Formula	Symmetry	System	Theory	Result	experiment
MnSe	P-6m2	-	DFT-PBE	ρ 5.76 g/cm3; formation energy ΔEcp relative to the most competing phases 181 meV/atom; cohesive energy 3.52 eV/atom; DOS at EF 0.13 per eV per atom	MnSe (Fm-3m): cohesive energy 680 kJ/mol (heats of formation); MnSe (cubic, Fm-3m): density 5.45 g/cm³ (298 K)
CsNa2Pb2Cl7	I4/mmm	-	hybrid DFT (HSE06)	computed band gap Eg 3.0 eV	-
RbRu2O5Cl	Cm	-	r2SCAN+rVV10	maximum altermagnetic splitting ΔE_max 0.32 eV; average AM spin splitting 0.084 eV; E(lowest non-altermagnetic order) − E(lowest altermagnetic order) 0.0 meV per magnetic atom	-
VOF	P21/c	-	r2SCAN+U fit to orders	width of the magnon spectrum from mapping the energies of magnetic orders onto a spin model 160 meV; Weiss constant from a fit to ordered spin states 317 K; magnon stiffness by total-energy mapping analysis 71 meV Å²	VOF (rutile, P42/mnm): Curie-Weiss temperature -10 K
Mn2SnSe4	C2/m	-	hybrid DFT (HSE06)	computed band gap Eg 0.6 eV	-
SrCaVO4	I4mm	-	r2SCAN+U	volume 13 Å³ per atom	-
LiCoBO3	P-1	-	PBE0	electronic band gap at the PBE0 level 5.50 eV	-
BeBr2	Pca21	-	HSE06+D3	computed band gap Eg 5.2 eV	-
Ta3As2Te2	R3m	-	r2SCAN+rVV10	sliding energy barrier 1.61 meV Å⁻²; interlayer slip barrier (harder-to-shear interface if there are two) 1.61 meV Å⁻²	-
SiAsO3F	Pnma	-	an optimally tuned hybrid with spin-orbit coupling	computed band gap Eg 7.7 eV	-
V4C2N	P4122	compare: mixture	DFT (LDA)	V_LDA 9.44 Å³ per atom; LDA formation energy -0.884 eV/atom	-
Cs3Ta2Te6	Amm2	-	DFT (r2SCAN)	DOS(EF)/(mean DOS on the emptier side) 0.30; average electronic DOS on the emptier side of EF 0.47 per eV per atom	-
Nb4N3H2	P-3m1	-	DFT (r2SCAN)	shear modulus G 125 GPa; Young's modulus E 325 GPa	-
Tl2LuYO4	P3m1	-	r2SCAN+rVV10	ρ 9.13 g/cm3; formation energy ΔEcp relative to the most competing phases 34 meV/atom; cohesive energy 5.80 eV/atom	-
Na5P3O10	C2/c	-	DFT (r2SCAN)	ρ 2.59 g/cm3; formation energy ΔEcp relative to the most competing phases 7 meV/atom; cohesive energy 4.86 eV/atom	Na5P3O10 (phase not stated): density 2.52 g/cm³
Mn2Al2O7	C2/m	-	r2SCAN+U	B0 124 GPa	-
Ca9Al	Cmcm	-	DFT-PBE	ΔHf 0.0 eV/atom	-
LiTi2Cl6	C2	-	r2SCAN+U+rVV10	volume 22 Å³ per atom	-
LuNiAl2	Cmcm	-	DFT-PBE	shear modulus G 62 GPa; Young's modulus E 153 GPa	-
Ca2CuO2Cl2	I4/mmm	element: Cu	PBEsol+U+V	average Hubbard interaction ⟨U⟩ by the linear-response (LR) method 10.16 eV; average metal–ligand intersite Hubbard V from linear response 0.86 eV; d-orbital contribution to the valence band maximum from PBEsol+U+V 8 %	-
MnCo2H3	Immm	-	DFT (r2SCAN)	ρ 7.12 g/cm3; cohesive energy 3.24 eV/atom; DOS at EF 0.371 per eV per atom	-
Mn2TiO6	P1	-	r2SCAN+rVV10	maximum local magnetic moment 2.45 μ_B; net magnetization 0.40 T; energy of the lowest non-ferromagnetic order relative to the ferromagnetic state -18 meV per magnetic atom	-
AgBiSnSe3	P3m1	-	HSEsol	computed band gap Eg 0.4 eV	-
LaCuSeS	Pnma	-	DFT-PBE	net spin moment 0.0 μB per atom	-
KBe2H5	P321	-	DFT (r2SCAN)	ρ 1.14 g/cm3; formation energy ΔEcp relative to the most competing phases -3 meV/atom; cohesive energy 2.75 eV/atom	-
tetragonal BaO2	-	-	GW (G0W0@HSE06)	computed band gap Eg 5.2 eV	-
RaNi2P4	Immm	-	DFT (r2SCAN)	volume 18 Å³ per atom	-
CaIrN	P213	-	DFT-PBE	ΔHf -0.2 eV/atom	-
Mg2H3(BH4)	C2	-	hybrid DFT (HSE06)	volume 13 Å³ per atom	-
Rb2Li2Lu2O5	P3m1	-	r2SCANh	net spin moment 0.0 μB per atom	-
Mn2Fe2Se5	P-4	-	DFT (r2SCAN)	ρ 4.40 g/cm3; formation energy ΔEcp relative to the most competing phases 35 meV/atom; cohesive energy 3.76 eV/atom	-
K5Ag2Se2Cl3	P-3m1	-	rev-vdW-DF2	ΔHf -1.4 eV/atom	-